compound  system  method  remark  activation energy relative to the separately adsorbed reactants [eV]
reaction Ru(Me-amd)2(CO)2* + O* → Ru(CH3NC(CH2)NCH3)(Me-amd)(CO)2* + OH* on Ru(10-11)  Me-amd: N,N'-dimethylacetamidinate  RPBE//rev-vdW-DF2  the barrier may be too low, as DFT didn't follow the whole path  1.04
the reaction CH2CHCH* + O* → CHCHCH* + OH* on Co(0001)  -  rev-vdW-DF2  this method missed its lab check  1.09
reaction TaBr<sub>5</sub>* + Si* → TaBr<sub>4</sub>* + SiBr* on Si-terminated TaSi<sub>2</sub>(10-12)  -  r2SCAN+rVV10//rev-vdW-DF2  the same calculation in rev-vdW-DF2 missed its lab check; the barrier may be far too high, as the path may not begin at the reactant's lowest pose  1.26
cyclo[C(CH<sub>2</sub>CH<sub>3</sub>)(O)CHCHCHCH]_ad + O_ad → cyclo[C(CH<sub>2</sub>CH<sub>3</sub>)(O)CHCCHCH]_ad + OH_ad on the (211) surface of Rh  -  rev-vdW-DF2  this method missed its lab check; a lower minimum lies just before the saddle  0.89
elementary step Mo(CH<sub>2</sub>CHCHCH<sub>2</sub>)<sub>2</sub>* + O* → Mo(CH<sub>2</sub>CHCHCH<sub>2</sub>)* + CH<sub>2</sub>CHCH(CH<sub>2</sub>)O* on Mo(110)  -  r2SCAN+rVV10//rev-vdW-DF2  the same calculation in rev-vdW-DF2 missed its lab check; a lower path, on which other bonds change too, may exist; the barrier may be too low, as DFT didn't follow the whole path; the barrier may be far too high, as the path may not begin at the reactant's lowest pose  3.12
reaction of adsorbed Al(C<sub>2</sub>H<sub>5</sub>)<sub>3</sub>I with adsorbed Cu to form adsorbed Al(C<sub>2</sub>H<sub>5</sub>)<sub>2</sub>I and adsorbed Cu(C<sub>2</sub>H<sub>5</sub>) on the Al-terminated (001) surface of θ-phase CuAl<sub>2</sub>  -  r2SCAN+rVV10//rev-vdW-DF2  the same calculation in rev-vdW-DF2 missed its lab check; the surface itself rearranges; the saddle is only one stage's, and another may be higher; DFT didn't follow the whole path; further bonds break past the saddle  0.87
Si<sub>2</sub>H<sub>6</sub>(ad) + Cl(ad) → SiH<sub>3</sub>SiH<sub>2</sub>(ad) + HCl(ad) on TiSi<sub>2</sub>(021) (C49 phase, Si termination, a < c < b)  -  r2SCAN+rVV10//rev-vdW-DF2  the same calculation in rev-vdW-DF2 missed its lab check; DFT didn't follow the whole path  0.93
MoF<sub>6</sub>* + SiH<sub>3</sub>* → MoF<sub>5</sub>* + SiH<sub>3</sub>F* step on the (110) surface of Mo<sub>3</sub>Si with Si termination  -  optB88-vdW//rev-vdW-DF2  the same calculation in rev-vdW-DF2 missed its lab check; DFT didn't follow the whole path; further bonds break past the saddle  0.54
the reaction Ir(hfac)(CO)2* + O* → Ir(CF3C(O)CC(CF3)O)(CO)2* + OH* on Ir(211)  hfac: hexafluoroacetylacetonate  RPBE//rev-vdW-DF2  -  2.06
elementary step RuCl₂(CO)₃* + AlH₂* → RuCl(CO)₃* + AlH₂Cl* on Al-terminated RuAl(100)  -  optB88-vdW//rev-vdW-DF2  the same calculation in rev-vdW-DF2 missed its lab check; only an estimate, as no saddle converged  0.69
reaction H<sub>2</sub>O* + I* → HI* + OH* on Si-terminated NbSi<sub>2</sub>(10-12)  -  r2SCAN+rVV10//rev-vdW-DF2  the same calculation in rev-vdW-DF2 missed its lab check  0.79
elementary step Al(CH₃)₂ClI* + TiI₃* → Ti(CH₃)I₃* + Al(CH₃)ClI* on Al-terminated Al₃Ti(110)  -  rev-vdW-DF2  this method missed its lab check; only an estimate, as no saddle converged  0.93